First-principles data

1. hexagonal AgAl(11-20) surface (space group P-6m2), 5.9 Å thick film: DFT-LDA (remark: doubtful) mean density of states in a window of roughly ±0.2 eV centred on EF 0.309 states/eV per atom
2. β-Y2Si2O7 (space group C2/m), Ga substituting for Si, 25% Ga: DFT (PBE) total magnetization of the cell 1 μ_B, maximum local spin moment 0.225 μ_B
3. tetragonal Al₂Ru(110) surface (space group I4/mmm), 4.5 Å thick film: DFT (PBE) vacuum work function 4.49 eV
4. tetragonal GeSiW (space group I4mm), Ni substituting for Si, 1-in-9 replacement: PET-OMat-S (machine-learned potential) ΔE_sub 1.15 eV
5. trigonal Si₁₁Sn (space group P3m1), Sb substituting for Si (site 7 of 11), 1-in-44 replacement: LAK calculated energy gap between occupied and unoccupied states 0.000 eV
6. monoclinic C₄Nb₂TaTi (space group P2/m), neutral antisite Ti on the Ta sublattice, supercell of 32 atoms: DFT (PBEsol) mean density of states in a window of roughly ±0.4 eV centred on EF 0.329 states/eV per atom
7. FeB-type hafnium monosilicide(100) surface, 13.7 Å thick film: DFT (PBE) (remark: doubtful: it includes the strain energy of another functional's geometry) E_surf 2.49 J/m^2
8. cristobalite-type germanium oxide(001) surface (space group P4₁2₁2), 5.5 Å thick film: HSE03 CBM depth below vacuum 5.71 eV